{"compound": "copper indium gallium oxide (Cu2InGaO4)", "space_group": "P-3m1", "system": "-1.2% [1-100] uniaxial strain", "method": "MACE-MPA-0 (machine-learned potential)", "energy relative to the unstrained cell [meV/atom]": 0.746, "uniaxial stress, positive in tension [GPa]": -1.524}
{"compound": "SnGe", "space_group": "Pm", "system": "+3.38% shear strain between [010] and [001]", "method": "MACE-MPA-0 (machine-learned potential)", "energy relative to the unstrained cell [meV/atom]": 1.654, "shear stress [GPa]": 0.543}
{"compound": "Hg4SnGeSe8", "space_group": "C2", "system": "+3.6% uniaxial strain along [010]", "method": "PET-OMAD-S (machine-learned potential)", "energy relative to the unstrained cell [meV/atom]": 3.134, "uniaxial stress, positive in tension [GPa]": 1.006}
{"compound": "tantalum niobium vanadium oxide (TaNb2VO10)", "space_group": "Pm", "system": "+2.4% [010] uniaxial strain", "method": "DFT (PBE)", "energy relative to the unstrained cell [meV/atom]": 4.765, "uniaxial stress, positive in tension [GPa]": 4.798}
{"compound": "magnesium zinc oxide (MgZn7O8)", "space_group": "R3m", "system": "(10-10) in-plane biaxial strain of -1.5%, no out-of-plane cell relaxation", "method": "PET-OMAD-S (machine-learned potential)", "energy relative to the unstrained cell [meV/atom]": 5.245, "mean in-plane stress, positive in tension [GPa]": -4.911}
{"compound": "Ge9Si", "space_group": "I-4m2", "system": "sheared by +0.75% between the [100] and [001] axes", "method": "PBE+D3(BJ)", "energy relative to the unstrained cell [meV/atom]": 0.246, "shear stress [GPa]": 0.455}
{"compound": "ferruccite (NaBF4)", "space_group": "Cmcm", "system": "+2% biaxial strain in the (001) plane, other dimensions held", "method": "PET-OMat-S (machine-learned potential)", "energy relative to the unstrained cell [meV/atom]": 1.530, "mean in-plane stress, positive in tension [GPa]": 0.906}
{"compound": "In2NAs", "space_group": "Pmn2_1", "system": "(001) in-plane biaxial strain of +3.6%, no out-of-plane cell relaxation", "method": "DFT (PBE)", "remark": "doubtful", "energy relative to the unstrained cell [meV/atom]": 25.52}
{"compound": "Fe2Ru3Ni3", "space_group": "Pmmm", "system": "+2.4% uniaxial strain along [010]", "method": "PET-OMat-S (machine-learned potential)", "energy relative to the unstrained cell [meV/atom]": 3.510, "uniaxial stress, positive in tension [GPa]": 3.981}
{"compound": "lead cadmium telluride (Pb3CdTe4)", "space_group": "Imma", "system": "(100) in-plane biaxial strain of -2.4%, no out-of-plane cell relaxation", "method": "DFT (PBEsol)", "energy relative to the unstrained cell [meV/atom]": 16.99, "mean in-plane stress, positive in tension [GPa]": -3.740}
{"compound": "InGa3Se3S", "space_group": "P3m1", "system": "sheared by +3% between the [11-20] and [0001] axes", "method": "PET-OMat-S+D3(BJ) (machine-learned potential)", "energy relative to the unstrained cell [meV/atom]": 0.647, "shear stress [GPa]": 0.270}
{"compound": "In2AlGaO6", "space_group": "R3", "system": "+2.4% biaxial strain in the (0001) plane, other dimensions held", "method": "DFT (PBEsol)", "energy relative to the unstrained cell [meV/atom]": 18.65, "mean in-plane stress, positive in tension [GPa]": 10.86}
{"compound": "platinum nickel germanide (PtNi3Ge4)", "space_group": "Pmc2_1", "system": "+4.5% [100] uniaxial strain", "method": "DFT-LDA", "remark": "doubtful", "energy relative to the unstrained cell [meV/atom]": 9.404}
{"compound": "Mn-Fe compound Mn3Fe5", "space_group": "Cmm2", "system": "sheared by +4.5% between the [100] and [001] axes", "method": "MEAM (force field)", "energy relative to the unstrained cell [meV/atom]": 6.663, "shear stress [GPa]": 3.971}
{"compound": "sodium tantalum niobium oxide (Na2TaNbO6)", "space_group": "R3", "system": "(0001) in-plane biaxial strain of +2%, no out-of-plane cell relaxation", "method": "DFT (PBE)", "energy relative to the unstrained cell [meV/atom]": 8.911, "mean in-plane stress, positive in tension [GPa]": 5.516}
{"compound": "copper tin antimonide (Cu6SnSb)", "space_group": "Pmm2", "system": "-1.5% [001] uniaxial strain", "method": "PBE+D3", "remark": "doubtful", "energy relative to the unstrained cell [meV/atom]": 0.927}
{"compound": "gold copper iodide (AuCu2I3)", "space_group": "P3m1", "system": "-2.4% [11-20] uniaxial strain", "method": "PET-OMat-S (machine-learned potential)", "energy relative to the unstrained cell [meV/atom]": 1.480, "uniaxial stress, positive in tension [GPa]": -0.666}
{"compound": "iridium tungsten oxide (IrWO5)", "space_group": "Amm2", "system": "(001) in-plane biaxial strain of +1.6%, no out-of-plane cell relaxation", "method": "MACE-MPA-0 (machine-learned potential)", "energy relative to the unstrained cell [meV/atom]": 9.926, "mean in-plane stress, positive in tension [GPa]": 6.928}
{"compound": "vanadium aluminum oxide (VAl3O6)", "space_group": "R3", "system": "biaxially strained by +2% in the (0001) plane", "method": "DFT (PBE)", "remark": "doubtful", "energy relative to the unstrained cell [meV/atom]": 10.39}
{"compound": "BiSbTe2", "space_group": "P3m1", "system": "-1.2% biaxial strain in the (0001) plane", "method": "MACE-MPA-0+D3(BJ) (machine-learned potential)", "energy relative to the unstrained cell [meV/atom]": 1.501, "mean in-plane stress, positive in tension [GPa]": -0.619}
{"compound": "Ag5FCl4", "space_group": "I4/mmm", "system": "+1% biaxial strain in the (100) plane", "method": "GFN1-xTB (tight binding)", "energy relative to the unstrained cell [meV/atom]": 0.929, "mean in-plane stress, positive in tension [GPa]": 0.671}
{"compound": "cadmium magnesium tin oxide (Cd3MgSn2O8)", "space_group": "Pm", "system": "(100) in-plane biaxial strain of +2%, no out-of-plane cell relaxation", "method": "SevenNet-l3i5 (machine-learned potential)", "energy relative to the unstrained cell [meV/atom]": 8.869, "mean in-plane stress, positive in tension [GPa]": 5.240}
{"compound": "MgZnO2", "space_group": "P3m1", "system": "+2% biaxial strain in the (0001) plane", "method": "rigid-ion Morse (force field)", "energy relative to the unstrained cell [meV/atom]": 3.567, "mean in-plane stress, positive in tension [GPa]": 2.008}
{"compound": "magnesium manganese oxide (Mg3MnO4)", "space_group": "Pm-3m", "system": "(001) in-plane biaxial strain of +2%, no out-of-plane cell relaxation", "method": "PET-OMat-S (machine-learned potential)", "energy relative to the unstrained cell [meV/atom]": 8.085, "mean in-plane stress, positive in tension [GPa]": 5.983}